DFT results

[TASK] GaAlB2As4 in P1: computed band gap = 1.0 eV
[MN12-SX] ZrPt₇ in Fm3̄m, No. 225: computed band gap = 0.0 eV
[BEEF-vdW] Cd2FeHgTe4 in Pmm2, +1.5% uniaxial strain along [010]: computed band gap = 0.0 eV
[DFT-HSE06] In₇Te in Fm3̄m, No. 225, ε = +1.5% along [110], all other strain components zero: computed band gap = 0.0 eV
[DFT-HSE06] Zn₂Zr₃O₈ in C2/m, No. 12: computed band gap = 5.0 eV
[DFT-HSE06] In5GaAl2N2P6 in Cm, +2% uniaxial strain along [001], other dimensions held: computed band gap = 0.0 eV
[vdW-DF2] Ba₂Sr₄N₃H₃ in C2/m, No. 12, biaxially strained by +0.5% in the (010) plane: computed band gap = 1.9 eV
[HSE03] CoCuO₄ in I4₁md, No. 109, under 16 GPa pressure: computed band gap = 0.0 eV
[HISS] NbZr₂Ru₄Ge₂Si₂ in Immm, No. 71: computed band gap = 0.0 eV
[HISS+SOC] Ni3AgInBi in P-6m2: computed band gap = 0.0 eV
[DFT (LDA)] La₂SnBr₂ in R3̄m, No. 166, biaxially strained by +2% in the (0001) plane: computed band gap = 0.3 eV
[AM05+SOC] YSb in Pm-3m, on the lattice of LaSb: computed band gap = 0.0 eV
[DFT-r2SCAN] BeZnSi₂As₄ in I4̄, No. 82: computed band gap = 1.4 eV
[BEEF-vdW] TaPt2Ni in I4/mmm, +1% uniaxial strain along [001]: computed band gap = 0.0 eV
[evGW@r²SCAN] B₂PAs in R3m, No. 160, biaxially strained by -1.2% in the (101̄0) plane: computed band gap = 1.7 eV
[DFT-HSE06] VSnS₃Se in Ima2, No. 46, biaxially strained by +2% in the (001) plane: computed band gap = 0.0 eV
[DFT-HSE06] AgIn₅ in P4/mmm, No. 123: computed band gap = 0.0 eV
[HSE03+SOC] Ag4Au5Zn in P2/m, +1% uniaxial strain along [100]: computed band gap = 0.0 eV
[MGGAC] Sn₃Br₄I₂ in P3̄m1, No. 164, biaxially strained by +1% in the (0001) plane: computed band gap = 2.4 eV
[HSEsol] W3Mo4 in I4/mmm: computed band gap = 0.0 eV
[DFT-HSE06] HgMnSSe in Cm, No. 8: computed band gap = 1.0 eV
[evGW0@r²SCAN] C₉H₈ClNO₃ in P1̄, No. 2, under 6 GPa pressure: computed band gap = 4.9 eV
[DFT-HSE06] Sr₃CdSb₂O₉ in P3̄m1, No. 164: computed band gap = 2.3 eV
[HSE03] Ni₃In₂Bi in P6/mmm, No. 191, biaxially strained by +2.25% in the (0001) plane: computed band gap = 0.0 eV